First-principles data

Na2Mn(NH2)4(010) surface [P21/c], top layer half a plane of H, then H, H, N, H, N, Na, H, Mn, N, NaH, H, N, H, H, N, H, NaH, N, Mn, H, Na, N, H, N, H, H, 2 H and H, from the bulk band edges by r²SCAN → ionization potential (IP) 3.40 eV
linnaeite (tricobalt tetrasulfide), (311)-oriented surface, top layer Co, then 3 S, from the bulk band edges by r²SCAN → ionization potential (IP) 5.51 eV
Ca2NiRuO6(20-1) surface [C2/m], top layer half a plane of O, then half a plane of Ru, half a plane of O and Ca, from the bulk band edges by r²SCAN → ionization potential (IP) 5.71 eV
Si2BAs(101) surface [I-42d], top layer half a plane of Si, then As, from the bulk band edges by r²SCAN → ionization potential (IP) 4.95 eV
Na2MgSn(10-10) surface [P63/mmc], top layer half a plane of Mg, then Na2Sn, from the bulk band edges by r²SCAN → ionization potential (IP) 2.76 eV
Sr2Fe2OSe2F2(101) surface [I4/mmm], top layer half a plane of Fe, then Se, from the bulk band edges by r²SCAN → ionization potential (IP) 4.13 eV
BaP4Te2 [Pnma], (101) surface, ending in half a plane of Te over Ba, from the bulk band edges by r2SCAN+rVV10 → ionization potential (IP) 4.54 eV
marcasite-type ruthenium diphosphide(101) surface, top layer P, then Ru, from the bulk band edges by HSE → ionization potential (IP) 5.33 eV
thortveitite-type scandium pyrogermanate(010) surface, top layer Sc, then 2 O, from the bulk band edges by r²SCAN → ionization potential (IP) 7.36 eV
C14H14Cl2N4Pb(102) surface [P2/c], top layer H, then H and CH2Cl, from the bulk band edges by HSE → ionization potential (IP) 6.08 eV
HgCd4S5(01-120) surface [R3m], top layer HgCd4S5, then HgCd4S5, from the bulk band edges by r2SCAN+rVV10 → ionization potential (IP) 6.06 eV
K3LiP2O7 [C2221], (001) surface, ending in half a plane of K over O, from the bulk band edges by r²SCAN → ionization potential (IP) 5.13 eV
MgZnMnF6 [P-31c], (10-11) surface, ending in F over Zn and F, from the bulk band edges by HSE → ionization potential (IP) 7.64 eV
BaCa2V2O8(0001) surface [R-3], top layer Ca, then 3 O, from the bulk band edges by r²SCAN → ionization potential (IP) 5.78 eV
AgCuCdGeSe4 [I-4], (103) surface, ending in Se over Ge, from the bulk band edges by HSE → ionization potential (IP) 5.71 eV
ZnV3O8(1-10) surface [P1], top layer O, then O and Zn, from the bulk band edges by r²SCAN → ionization potential (IP) 6.30 eV
LaNb3O9(10-2) surface [P21/m], top layer 2 O, then 2 O and LaO, from the bulk band edges by HSE → ionization potential (IP) 8.41 eV
CdGaSbS(11-20) surface [R3m], top layer CdGaSbS, then CdGaSbS, from the bulk band edges by HSE → ionization potential (IP) 5.03 eV
rubidium pentasulfide (Rb2S5) [P212121], (001)-oriented surface, top layer Rb, then S, from the bulk band edges by r2SCAN+rVV10 → ionization potential (IP) 3.70 eV
C18H36La2O18S6(01-1) surface [P-1], top layer H (out of CH2), then O, H (out of H2S), half a plane of H, HS (out of H2S), CH (out of CH2) and CO, from the bulk band edges by HSE → ionization potential (IP) 6.00 eV
high-temperature hexagonal barium aluminate(10-11) surface, top layer half a plane of O, then O and Al, from the bulk band edges by r²SCAN → ionization potential (IP) 6.53 eV
cubic double perovskite Rb2KBiF6(100) surface, top layer half a plane of Rb, then F, from the bulk band edges by HSE → ionization potential (IP) 5.88 eV
NiGaCr4Se8(111) surface [F-43m], top layer Cr, then Ni, from the bulk band edges by r²SCAN → ionization potential (IP) 3.97 eV
Rb2Cu(H2P2O7)2·2H2O(010) surface [P-1], top layer half a plane of O, then H, from the bulk band edges by r²SCAN → ionization potential (IP) 6.62 eV